Simulation summary

a free-standing (10-10) film of 6 cation layers cut from wurtzite (P63mc) ZnO, 2×1 cell, bare, doped with 1 Ca for Zn per 34 Å² cell, dopants in the middle layers by r2SCAN+rVV10 (remark: not checked against measurements) => solution energy (taking up rock-salt CaO and giving off wurtzite ZnO) 0.583 eV per Ca, magnitude of the change on doping in the vacuum-level step 0.15 eV
vacuum-separated Hf$_{0.5}$Zr$_{0.5}$O$_{2}$ (101) slab containing 6 cation planes and constructed from the tetragonal structure (space group P42/nmc), 3.6 × 3.6 × 5.2 Å indexing cell, Hf and Zr planes alternating, bare, 1 Hf replaced by Ca with 1 O vacancy per 45 Å², dopants in the central layers by LDA on r2SCAN+rVV10 geometries (remark: not checked against measurements; the doped film is only metastable; includes a rearrangement of a face) => solution energy (taking up rock-salt CaO and giving off monoclinic HfO2) 0.045 eV per Ca, magnitude of the change on doping in the vacuum-level step 0.29 eV